Relaxed structures from a DFT study of interstitial H near the interface of orthorhombic Hf0.5Zr0.5O2(100) on amorphous Al2O3

They can include metastable forms and reference structures, such as a clean host or a free molecule. Learned potentials proposed many of the starting structures, and made any amorphous part.

A periodic cell (Al54HHf25O181Zr25, charge -1), relaxed in HSE06:
286
Lattice="11.3069 0 0 0.0483 11.343 0 0 0 24.4208" pbc="T T T"
O 7.117 3.969 0.042
O 6.203 1.607 0.086
O 3.619 8.175 0.115
O 7.552 8.665 0.097
O 4.483 10.783 0.085
O 1.383 3.394 0.163
O 4.706 4.5 0.224
O 8.637 6.101 0.17
O 10.083 10.067 0.392
O 8.985 2.189 0.495
O 11.142 6.458 0.509
O 1.813 10.993 0.504
Zr 6.411 11.125 0.948
Zr 1.915 1.64 1.129
Zr 4.151 6.39 1.056
Zr 8.872 4.247 1.151
Zr 11.109 8.308 1.232
Hf 1.083 5.068 1.417
Hf 9.872 0.62 1.55
Hf 5.542 3.052 1.46
Hf 7.564 7.213 1.503
Hf 3.253 9.739 1.456
O 3.782 1.842 1.786
O 8.157 10.967 1.949
O 10.654 4.063 2.073
O 1.542 8.623 2.071
O 5.932 6.195 2.233
O 9.456 7.928 2.416
O 5.094 10.225 2.443
O 0.419 1.152 2.479
O 2.801 5.656 2.518
O 7.309 3.424 2.551
O 6.056 1.231 2.696
O 3.86 8.014 2.729
O 1.629 3.416 2.785
O 8.37 5.677 2.797
O 10.552 10.305 2.875
O 0.387 6.434 3.083
O 7.109 8.562 3.083
O 2.651 10.972 3.093
O 9.402 1.792 3.198
O 4.885 3.966 3.204
Zr 4.35 0.647 3.72
Zr 8.798 9.661 3.71
Zr 11.153 2.902 3.779
Zr 2.119 7.443 3.789
Zr 6.595 5.14 3.865
Hf 7.568 1.857 4.072
Hf 3.081 4.098 4.116
Hf 9.896 6.375 4.078
Hf 5.342 8.656 4.079
Hf 0.809 10.909 4.098
O 3.202 2.042 4.616
O 0.973 8.878 4.649
O 7.753 11.137 4.614
O 10.028 4.352 4.659
O 5.469 6.628 4.703
O 0.161 1.297 5.108
O 2.426 5.841 5.118
O 9.235 8.112 5.081
O 4.705 10.398 5.071
O 6.949 3.547 5.169
O 5.821 1.309 5.362
O 1.333 3.561 5.41
O 8.113 5.839 5.38
O 3.576 8.131 5.373
O 10.401 10.379 5.449
O 8.858 2.047 5.813
O 4.369 4.321 5.829
O 11.15 6.588 5.8
O 6.662 8.876 5.772
O 2.116 11.117 5.801
Zr 1.957 1.801 6.407
Zr 8.761 4.094 6.418
Zr 4.236 6.378 6.411
Zr 11.018 8.643 6.417
Zr 6.521 10.914 6.38
Hf 9.98 0.627 6.729
Hf 5.502 2.885 6.743
Hf 0.976 5.158 6.737
Hf 7.787 7.436 6.713
Hf 3.259 9.712 6.723
O 3.788 1.744 7.288
O 10.592 4.006 7.298
O 6.085 6.312 7.267
O 1.538 8.614 7.3
O 8.314 10.855 7.317
O 0.459 1.13 7.702
O 7.265 3.436 7.734
O 2.745 5.688 7.706
O 5.044 10.231 7.698
O 9.545 7.96 7.757
O 6.153 1.167 8.025
O 8.46 5.689 7.988
O 3.9 7.972 7.992
O 10.632 10.226 8.045
O 1.623 3.409 8.066
O 0.397 6.311 8.447
O 7.202 8.551 8.431
O 9.415 1.791 8.476
O 4.911 3.993 8.483
O 2.691 10.839 8.464
Zr 4.403 0.58 9.023
Zr 6.646 5.157 9.012
Zr 2.139 7.398 9.026
Zr 11.125 2.875 9.06
Zr 8.841 9.749 9.118
Hf 0.838 10.82 9.291
Hf 7.622 1.837 9.436
Hf 3.121 3.999 9.399
Hf 9.904 6.414 9.363
Hf 5.422 8.528 9.366
O 5.388 6.515 9.842
O 0.925 8.804 9.902
O 3.215 1.957 9.95
O 10.105 4.39 9.999
O 7.711 11.183 10.006
O 2.462 5.743 10.245
O 0.245 1.214 10.253
O 7.08 3.606 10.311
O 4.806 10.257 10.3
O 9.316 8.14 10.417
O 8.085 5.908 10.547
O 5.748 1.39 10.696
O 1.336 3.478 10.736
O 3.543 8.083 10.673
O 10.32 10.462 10.652
O 6.785 8.898 11.015
O 8.92 2.041 11.161
O 4.382 4.254 11.231
O 11.141 6.63 11.177
O 2.046 10.886 11.162
Zr 1.881 1.522 11.539
Zr 8.628 4.173 11.654
Zr 4.105 6.317 11.657
Zr 11.088 8.78 11.66
Zr 6.344 10.876 11.722
Hf 0.807 5.061 11.884
Hf 7.88 7.439 11.966
H 4.292 0.012 12.112
Hf 3.461 9.649 12.109
Hf 9.952 0.598 12.217
Hf 5.284 2.726 12.242
O 5.916 6.852 12.354
O 10.455 4.143 12.647
O 2.352 5.935 12.742
O 8.414 10.688 12.745
O 3.35 2.1 12.78
O 1.493 8.553 12.819
O 0.362 1.655 12.917
O 7.071 3.415 12.943
O 8.337 5.715 13.095
O 9.695 8.106 13.126
O 11.12 10.375 13.136
O 6.155 0.965 13.25
O 5.311 9.684 13.284
O 3.822 7.703 13.453
O 9.395 2.006 13.909
Al 10.947 2.999 13.934
O 1.337 3.906 13.931
Al 5.643 7.826 13.905
O 7.437 8.192 13.894
O 2.897 10.426 13.938
Al 2.113 7.186 14.045
Al 8.667 9.509 14.09
Al 2.864 2.974 14.22
O 4.411 3.827 14.171
Al 1.218 9.909 14.195
Al 7.865 2.74 14.35
O 0.311 6.396 14.482
Al 7.686 5.777 14.732
Al 10.177 7.371 14.737
O 5.939 6.093 14.804
Al 6.417 0.321 14.853
Al 4.237 9.911 15.034
Al 4.483 5.206 15.214
O 1.586 8.43 15.313
O 7.786 10.542 15.296
O 8.057 4.157 15.407
Al 0.941 4.986 15.411
O 2.754 5.821 15.385
O 10.035 9.059 15.418
O 6.996 1.811 15.522
O 5.273 8.488 15.539
O 2.34 2.139 15.575
O 10.78 3.892 15.584
O 0.796 10.977 15.648
O 8.945 6.588 15.751
O 5.083 11.298 15.821
Al 1.678 0.909 16.506
Al 9.343 4.016 16.635
O 3.258 9.919 16.556
Al 11.033 9.963 16.59
O 4.457 4.908 16.967
Al 6.14 8.144 17.025
Al 2.213 8.636 16.964
Al 8.232 10.301 16.98
Al 7.333 1.992 17.207
O 1.155 5.228 17.233
O 9.082 2.348 17.263
O 6.664 6.461 17.45
O 7.877 8.627 17.355
Al 2.915 5.659 17.466
O 9.837 10.915 17.452
Al 4.356 10.994 17.501
Al 8.568 6.875 17.675
O 7.337 0.301 17.786
O 0.491 1.396 17.751
O 3.078 7.375 17.795
O 0.716 9.163 17.825
O 2.8 0.631 17.856
O 6.452 3.221 17.931
Al 5.949 4.862 17.917
O 8.976 5.075 17.997
O 5.368 9.419 17.952
Al 10.13 1.23 18.16
O 10.33 7.138 18.282
Al 0.214 5.84 18.611
O 5.07 0.31 19.002
Al 1.65 1.071 19.175
O 3.093 5.332 19.3
Al 0.044 8.328 19.317
Al 6.89 0.096 19.488
O 1.206 6.986 19.51
Al 4.99 9.207 19.626
O 5.857 4.945 19.683
O 7.982 6.805 19.737
O 10.167 2.071 19.759
O 1.661 2.823 19.76
O 10.841 4.705 19.774
Al 3.049 7.229 19.761
O 3.216 9.191 19.847
O 4.985 7.47 19.878
Al 9.034 5.128 19.959
O 0.531 11.182 19.994
O 8.723 0.138 20.11
O 9.836 8.898 20.147
Al 3.033 3.873 20.247
O 4.435 2.834 20.333
O 8.119 3.685 20.321
Al 4.447 1.079 20.446
O 6.784 1.629 20.377
Al 0.056 3.165 20.403
Al 6.309 6.461 20.351
O 6.386 10.016 20.377
O 2.769 0.531 20.507
Al 6.266 3.379 20.463
Al 8.576 1.949 20.648
Al 10.239 10.59 20.672
Al 2.054 10.233 20.751
O 0.826 8.934 20.981
Al 8.91 7.691 21.151
O 9.326 5.985 21.569
O 3.04 7.164 21.814
O 2.491 4.288 21.938
O 4.993 0.303 21.975
O 7.747 8.713 22.037
O 0.189 2.743 22.117
O 6.425 6.263 22.087
Al 6.31 10.302 22.124
O 6.217 3.537 22.28
O 8.72 2.065 22.415
O 0.469 6.353 22.449
Al 0.271 8.111 22.417
O 2.785 10.088 22.419
O 10.297 10.555 22.424
O 5.299 8.89 22.57
Al 2.126 5.898 22.651
Al 3.595 8.547 22.807
Al 1.764 2.973 22.912
O 9.867 7.979 22.899
Al 3.627 0.139 23.106
Al 6.602 7.785 23.117
Al 10.063 5.995 23.297
O 2.713 1.599 23.38
Al 7.27 2.513 23.382
Al 10.169 2.466 23.43
Al 6.056 4.993 23.41
Al 8.846 9.575 23.413
O 7.419 10.861 23.406
O 10.039 4.222 23.78
O 0.812 8.932 23.84
Al 0.241 10.671 23.829
O 11.13 1.089 24.232
O 5.927 6.69 24.339
O 2.43 5.827 24.376

A periodic cell (Al108HHf50O362Zr50, charge +1), relaxed in HSE06:
571
Lattice="11.3553 11.343 0 -11.2586 11.343 0 0 0 24.4208" pbc="T T T"
O -7.689 8.175 0.118
O 3.624 8.176 0.118
O -3.771 8.679 0.107
O 7.531 8.68 0.11
O -6.823 10.78 0.095
O 4.489 10.775 0.096
O -5.048 12.939 0.098
O 6.262 12.941 0.102
O -4.145 15.308 0.06
O 7.163 15.313 0.068
O 1.394 3.397 0.173
O -2.673 6.111 0.172
O 1.427 14.739 0.162
O -6.555 15.836 0.232
O 4.752 15.838 0.233
O -2.627 17.449 0.168
O -1.228 10.079 0.388
O 10.077 10.076 0.389
O -0.167 6.463 0.515
O -9.5 10.993 0.519
O 1.814 10.996 0.519
O -2.292 13.526 0.474
O 9.017 13.533 0.476
O -0.121 17.803 0.513
Zr -4.892 11.109 0.941
Zr 6.414 11.112 0.948
Zr -2.434 4.257 1.149
Zr 4.149 6.382 1.054
Zr -9.343 12.983 1.133
Zr 1.96 12.989 1.133
Zr -2.388 15.593 1.145
Zr 4.197 17.728 1.054
Zr -0.204 8.318 1.226
Zr -0.155 19.659 1.226
Hf 1.079 5.068 1.416
Hf 1.126 16.41 1.415
Hf -3.752 7.216 1.504
Hf -8.059 9.735 1.459
Hf 3.248 9.733 1.462
Hf -1.389 11.963 1.548
Hf 9.918 11.966 1.547
Hf -5.715 14.385 1.464
Hf 5.59 14.387 1.465
Hf -3.703 18.556 1.504
O -7.478 13.172 1.809
O 3.827 13.172 1.804
O -3.15 10.963 1.963
O 8.159 10.964 1.961
O -0.656 4.052 2.077
O 1.536 8.613 2.074
O -0.61 15.393 2.076
O 1.585 19.956 2.072
O -5.38 6.193 2.242
O 5.928 6.192 2.241
O -1.855 7.929 2.419
O -1.807 19.271 2.417
O 0.415 1.15 2.487
O 2.798 5.649 2.519
O -6.221 10.22 2.464
O 5.086 10.221 2.465
O 0.465 12.489 2.489
O 2.845 16.993 2.521
O -3.95 14.76 2.563
O 7.356 14.762 2.57
O -7.452 8.008 2.736
O 3.854 8.007 2.736
O -5.204 12.566 2.709
O 6.103 12.566 2.707
O 1.626 3.408 2.791
O -2.94 5.675 2.797
O 1.676 14.749 2.782
O -2.891 17.015 2.795
O -0.752 10.297 2.871
O -0.703 21.642 2.867
O 0.382 6.417 3.096
O -4.205 8.554 3.101
O 7.103 8.555 3.098
O -8.658 10.957 3.113
O 2.65 10.951 3.117
O 0.431 17.761 3.093
O -1.861 13.126 3.205
O 9.445 13.126 3.205
O -6.375 15.302 3.214
O 4.931 15.301 3.216
Zr -2.51 9.658 3.704
Zr 8.797 9.661 3.701
Zr -6.91 11.981 3.721
Zr 4.396 11.98 3.721
Zr -0.159 2.896 3.777
Zr 2.112 7.431 3.785
Zr -0.109 14.237 3.774
Zr 2.161 18.776 3.783
Zr -4.714 5.132 3.86
Zr -4.665 16.473 3.859
Hf 3.077 4.087 4.112
Hf -1.42 6.372 4.074
Hf -5.977 8.652 4.084
Hf 5.33 8.65 4.083
Hf -10.502 10.903 4.094
Hf 0.805 10.896 4.097
Hf -3.697 13.187 4.074
Hf 7.609 13.192 4.075
Hf 3.123 15.432 4.111
Hf -1.372 17.714 4.072
O -3.566 11.121 4.636
O 7.736 11.123 4.629
O -8.06 13.372 4.634
O 3.239 13.37 4.628
O -1.286 4.344 4.671
O -5.846 6.62 4.713
O 5.465 6.621 4.711
O 0.96 8.864 4.655
O -1.234 15.687 4.671
O 1.007 20.212 4.65
O 0.157 1.287 5.122
O 2.422 5.829 5.121
O -2.083 8.104 5.087
O -6.608 10.393 5.115
O 4.699 10.392 5.113
O 0.207 12.627 5.123
O 2.469 17.174 5.123
O -2.035 19.449 5.083
O -4.311 14.88 5.181
O 6.991 14.884 5.192
O 1.324 3.548 5.412
O -3.203 5.832 5.383
O -7.743 8.126 5.382
O 3.566 8.122 5.383
O -0.919 10.37 5.444
O 10.385 10.374 5.437
O -5.44 12.641 5.379
O 5.862 12.644 5.371
O 1.367 14.894 5.404
O -3.152 17.174 5.383
O -0.168 6.579 5.809
O -4.671 8.866 5.8
O 6.637 8.866 5.797
O -9.204 11.1 5.827
O 2.102 11.094 5.83
O -2.4 13.379 5.824
O 8.9 13.383 5.824
O -6.9 15.648 5.842
O 4.399 15.644 5.843
O -0.119 17.926 5.803
Zr -2.556 4.088 6.412
Zr 4.235 6.363 6.405
Zr -0.295 8.63 6.402
Zr -4.791 10.9 6.389
Zr 6.513 10.903 6.381
Zr -9.298 13.131 6.402
Zr 2.007 13.13 6.394
Zr -2.504 15.426 6.407
Zr 4.278 17.708 6.404
Zr -0.245 19.98 6.39
Hf 0.967 5.145 6.721
Hf -3.544 7.421 6.712
Hf -8.04 9.705 6.734
Hf 3.261 9.693 6.737
Hf -1.274 11.957 6.721
Hf 10.033 11.964 6.716
Hf -5.758 14.218 6.743
Hf 5.55 14.218 6.743
Hf 1.013 16.492 6.719
Hf -3.5 18.768 6.705
O -0.726 3.998 7.31
O -5.231 6.268 7.268
O 6.084 6.273 7.264
O 1.536 8.594 7.307
O -2.991 10.838 7.325
O 8.317 10.837 7.308
O -7.472 13.075 7.313
O 3.836 13.063 7.3
O -0.677 15.344 7.323
O 1.585 19.949 7.298
O 0.458 1.122 7.726
O 2.735 5.67 7.704
O 0.509 12.458 7.731
O 2.78 17.016 7.709
O -1.783 7.954 7.759
O -6.254 10.212 7.793
O 5.053 10.203 7.788
O -3.991 14.757 7.752
O 7.318 14.757 7.777
O -1.733 19.305 7.755
O -2.863 5.675 7.992
O -7.41 7.965 8.001
O 3.903 7.953 8.007
O -0.661 10.202 8.036
O -5.111 12.501 8.046
O 6.198 12.495 8.032
O 1.669 14.731 8.037
O -2.806 17.015 7.993
O -0.607 21.554 8.027
O 1.615 3.394 8.059
O 0.431 17.661 8.439
O 0.387 6.295 8.453
O -4.139 8.522 8.453
O 7.178 8.527 8.455
O -8.609 10.825 8.493
O 2.697 10.811 8.496
O -1.841 13.127 8.483
O 9.46 13.112 8.485
O -6.34 15.33 8.498
O 4.958 15.323 8.488
Zr -0.192 2.865 9.045
Zr -4.686 5.158 9.017
Zr 2.13 7.374 9.006
Zr -6.862 11.923 9.048
Zr 4.444 11.913 9.031
Zr -0.129 14.196 9.039
Zr -4.617 16.496 9.014
Zr 2.164 18.749 8.99
Zr -2.46 9.709 9.081
Zr 8.857 9.728 9.065
Hf -1.42 6.38 9.348
Hf -10.473 10.828 9.289
Hf 0.832 10.801 9.293
Hf -1.385 17.774 9.331
Hf 3.112 3.994 9.366
Hf -5.921 8.566 9.405
Hf 5.395 8.567 9.401
Hf -3.639 13.191 9.415
Hf 7.66 13.193 9.416
Hf 3.155 15.339 9.351
O -5.942 6.527 9.837
O 5.407 6.535 9.841
O 0.95 8.804 9.927
O 3.279 13.306 9.938
O 0.992 20.177 9.92
O -1.239 4.357 10.001
O -3.574 11.176 9.994
O 7.723 11.166 9.978
O -8.045 13.309 9.957
O -1.065 15.761 10.055
O 2.478 5.725 10.236
O 2.475 17.075 10.231
O 0.213 1.202 10.294
O 0.262 12.518 10.304
O -4.15 14.943 10.331
O -2.006 8.103 10.41
O 7.034 14.917 10.381
O -1.982 19.49 10.412
O -3.242 5.868 10.548
O -6.56 10.327 10.508
O 4.753 10.325 10.513
O -0.996 10.425 10.628
O 10.311 10.458 10.629
O -3.145 17.22 10.559
O 1.318 3.483 10.724
O -7.794 8.047 10.662
O 3.539 8.051 10.664
O -5.499 12.699 10.727
O 5.807 12.668 10.699
O 1.388 14.787 10.671
O -4.518 8.895 11.002
O 6.767 8.886 11.033
O -0.146 18.041 11.117
O -0.178 6.603 11.175
O -9.192 10.925 11.197
O 2.131 10.919 11.193
O -2.306 13.391 11.158
O 8.935 13.366 11.169
O -6.867 15.569 11.238
O 4.399 15.587 11.232
Zr -9.385 12.901 11.532
Zr 1.939 12.895 11.518
Zr 4.115 6.266 11.635
Zr -0.255 8.743 11.634
Zr 4.114 17.609 11.649
Zr -0.211 20.132 11.644
Zr -2.676 4.158 11.661
Zr -4.793 10.849 11.699
Zr 6.527 10.848 11.693
Zr -2.586 15.488 11.668
Hf 0.804 16.447 11.685
Hf 0.804 5.049 11.897
Hf -3.448 7.404 11.959
Hf -3.384 18.745 11.966
Hf -7.942 9.521 12.112
Hf 3.4 9.531 12.1
Hf 5.429 14.081 12.148
Hf -1.226 11.96 12.171
Hf 10.053 11.962 12.188
O -5.425 6.83 12.33
Hf -5.948 14.054 12.253
O 5.91 6.825 12.356
O -0.857 4.127 12.665
O 2.365 5.922 12.727
O -2.862 10.704 12.717
O 8.436 10.672 12.725
O 3.492 13.353 12.731
O -0.68 15.509 12.688
O 1.499 8.525 12.787
O -7.862 13.318 12.783
O 2.301 17.146 12.757
O 1.533 19.856 12.787
O 0.38 1.649 12.927
O 0.461 13.01 12.934
O -4.152 14.695 12.948
O 7.159 14.725 12.973
O -2.996 5.705 13.108
O -1.645 8.082 13.111
O -0.183 10.351 13.087
O -2.931 17.026 13.111
O -1.585 19.417 13.132
O -0.142 21.702 13.116
O -6.131 9.733 13.173
O 5.203 9.805 13.22
O -5.194 12.216 13.22
O 6.147 12.259 13.198
O -7.531 7.622 13.408
O 3.817 7.714 13.422
O -3.937 8.263 13.813
O -1.879 1.972 13.913
O 1.359 3.884 13.913
Al -5.704 7.804 13.873
Al 5.616 7.797 13.904
O 7.384 8.225 13.856
O -8.445 10.419 13.902
O 2.859 10.44 13.887
O -1.818 13.37 13.9
Al -0.34 2.983 13.956
Al 2.12 7.15 14.045
Al -0.273 14.345 13.999
Al -2.648 9.504 14.069
Al 8.667 9.487 14.088
Al 2.114 18.455 14.059
Al 2.87 2.899 14.207
Al 1.193 9.874 14.154
Al 3.031 14.183 14.213
O -6.853 15.124 14.161
O 4.486 15.128 14.215
Al 1.24 21.243 14.204
Al -3.343 14.087 14.373
Al 7.969 14.068 14.372
O 1.48 14.961 14.368
O 0.311 6.383 14.472
O 0.353 17.711 14.543
Al -1.153 7.336 14.714
Al -3.599 17.109 14.749
Al -3.637 5.727 14.756
O -5.382 6.085 14.794
O 5.903 6.1 14.806
Al -4.862 11.659 14.848
Al 6.459 11.657 14.814
Al -1.093 18.687 14.758
Al -7.11 9.94 15.021
Al 4.198 9.943 14.98
Al 4.466 5.163 15.214
Al 4.51 16.545 15.223
O 1.636 8.425 15.284
O -3.534 10.536 15.27
O 7.747 10.518 15.27
O 1.631 19.766 15.288
O -3.21 4.128 15.433
Al 0.961 4.971 15.41
O 2.757 5.816 15.35
O -1.277 9.034 15.374
O -3.246 15.501 15.43
O 2.801 17.187 15.386
O -1.24 20.391 15.404
O -6.063 8.507 15.485
O 5.224 8.539 15.512
O 2.909 12.94 15.474
O -4.243 13.133 15.491
O 7.055 13.128 15.492
Al 0.98 16.311 15.493
O -0.503 3.871 15.599
O 0.746 10.936 15.59
O -10.542 10.966 15.642
H 3.789 12.495 15.552
O -8.967 13.447 15.559
O -0.548 15.293 15.621
O -2.401 6.602 15.728
O -6.248 11.31 15.809
O 5.029 11.362 15.79
O -2.36 17.944 15.755
O -8.08 9.937 16.54
O 3.157 10.068 16.523
Al 1.839 11.943 16.55
Al -9.63 12.24 16.526
Al -0.319 9.935 16.562
Al -0.256 21.302 16.59
Al -1.932 3.968 16.68
Al -1.967 15.382 16.669
Al 2.22 8.656 16.944
O 4.434 4.892 16.966
Al -5.192 8.144 16.99
Al 6.09 8.138 17.012
Al -3.104 10.306 16.968
Al 8.2 10.293 16.963
O 4.483 16.241 16.975
Al 2.246 19.981 16.951
O 1.17 5.253 17.225
Al -3.926 13.324 17.191
Al 7.381 13.324 17.189
O -2.173 13.687 17.243
O -2.231 2.31 17.312
O -3.452 8.629 17.325
O 7.821 8.629 17.347
O 1.227 16.551 17.282
O -4.658 6.457 17.429
O -1.486 10.919 17.416
O 9.796 10.888 17.437
O -4.641 17.809 17.443
Al 2.922 5.684 17.488
Al -6.978 11.002 17.5
Al 2.973 17.022 17.508
Al 4.387 10.981 17.559
Al -2.75 6.883 17.67
O 7.32 11.625 17.748
O 0.616 12.672 17.659
Al -2.73 18.232 17.709
O 0.444 1.357 17.778
O 3.118 7.412 17.755
O 0.722 9.192 17.791
O -3.945 11.64 17.772
O 3.122 18.738 17.797
O 0.748 20.501 17.812
O -5.964 9.415 17.922
O 5.303 9.418 17.932
O -8.477 11.989 17.857
O 2.925 12.007 17.938
O -4.809 14.567 17.878
O 6.483 14.562 17.868
Al -5.323 16.197 17.917
Al 5.989 16.2 17.916
O -2.299 5.086 17.992
O -2.339 16.433 18.022
Al -1.075 12.58 18.094
O -0.976 7.178 18.249
Al 10.135 12.508 18.273
O -0.94 18.476 18.283
Al 0.21 5.876 18.59
Al 0.263 17.193 18.635
O -6.204 11.635 19.005
O 5.135 11.626 19.057
Al -9.619 12.44 19.183
Al 1.708 12.44 19.196
O 3.113 5.37 19.308
Al 0.049 8.358 19.305
O 3.154 16.696 19.326
Al 0.082 19.68 19.314
O 1.227 7.028 19.46
Al -4.37 11.44 19.484
Al 6.969 11.462 19.482
O 1.252 18.345 19.518
Al -6.317 9.218 19.608
Al 5.015 9.236 19.646
O 1.679 2.86 19.744
O -3.323 6.813 19.724
O -1.06 13.405 19.704
O 1.708 14.191 19.735
O -5.388 16.281 19.684
O 5.911 16.281 19.68
O -3.29 18.169 19.733
O -1.103 2.152 19.793
O -0.445 4.765 19.786
Al 3.062 7.262 19.775
O 3.233 9.225 19.846
O -0.433 16.052 19.774
Al 3.098 18.595 19.785
O -6.32 7.479 19.874
O 4.995 7.495 19.873
O -8.091 9.203 19.852
Al -2.26 5.156 19.965
O -10.778 11.197 19.995
O 0.538 11.189 19.967
O 8.866 11.55 19.962
Al -2.237 16.478 19.967
O -1.466 8.91 20.144
O -2.536 11.482 20.109
O -1.437 20.254 20.141
Al 3.056 3.896 20.247
O -3.19 3.724 20.322
Al -5 6.463 20.348
O -6.812 14.186 20.339
O 4.494 14.18 20.347
O -3.127 15.02 20.319
Al 3.092 15.227 20.258
Al 0.095 3.23 20.421
Al 6.301 6.463 20.353
O -4.912 10.008 20.362
O 6.453 10.02 20.365
Al -6.814 12.428 20.446
O -4.47 12.977 20.354
O 6.879 12.986 20.371
Al 0.102 14.515 20.397
O -8.498 11.896 20.514
O 2.804 11.905 20.548
Al 4.488 12.428 20.474
Al -4.981 14.72 20.491
Al 6.326 14.731 20.5
Al -2.668 13.285 20.625
Al 8.661 13.354 20.641
Al -1.065 10.605 20.668
Al 10.26 10.591 20.671
Al -9.251 10.249 20.755
Al 2.058 10.249 20.763
O 0.834 8.946 20.973
O 0.859 20.299 20.979
Al -2.399 7.709 21.149
Al -2.354 19.046 21.154
O -1.986 6.007 21.575
O -1.945 17.339 21.567
O 3.037 7.183 21.805
O 3.078 18.52 21.816
O 2.511 4.307 21.939
O 2.541 15.633 21.942
O -3.565 8.718 22.041
O -6.258 11.643 21.967
O 5.053 11.635 21.978
O 0.222 2.777 22.129
O -4.89 6.259 22.086
O 7.742 8.713 22.051
Al -4.988 10.295 22.112
Al 6.327 10.296 22.122
O 0.245 14.081 22.105
O -4.847 17.602 22.088
O -5.017 14.867 22.298
O 6.292 14.865 22.306
O 0.468 6.372 22.445
Al 0.268 8.13 22.414
O -8.524 10.099 22.424
O 2.786 10.096 22.428
O -0.992 10.566 22.419
O 10.276 10.572 22.42
O -2.521 13.403 22.396
O 8.795 13.415 22.406
O 0.513 17.699 22.447
Al 0.32 19.457 22.415
Al 2.125 5.914 22.648
O -6.009 8.893 22.571
O 5.297 8.892 22.552
Al 2.171 17.245 22.653
Al -7.713 8.556 22.811
Al 3.596 8.555 22.813
Al 1.798 2.989 22.923
O -1.441 7.997 22.906
Al 1.818 14.315 22.914
O -1.392 19.33 22.898
Al -4.712 7.783 23.119
Al 6.592 7.781 23.121
Al -7.618 11.487 23.107
Al 3.685 11.484 23.118
Al -1.244 6.011 23.299
Al -1.2 17.343 23.295
Al -1.114 2.48 23.422
Al -2.463 9.583 23.415
Al 8.843 9.581 23.417
O -3.884 10.867 23.401
O 7.427 10.87 23.404
O -8.527 12.948 23.397
O 2.773 12.946 23.394
Al -3.953 13.839 23.406
Al -1.082 13.809 23.418
Al 7.365 13.843 23.421
Al -5.2 16.325 23.416
Al 6.109 16.329 23.418
O -1.266 4.233 23.785
O 0.814 8.942 23.843
Al 0.245 10.681 23.83
O -1.221 15.565 23.777
O 0.855 20.285 23.837
Al 0.285 22.023 23.826
O -0.173 1.099 24.236
O -0.122 12.442 24.24
O -5.378 6.686 24.344
O 5.928 6.685 24.344
O 2.427 5.833 24.374
O 2.474 17.171 24.378
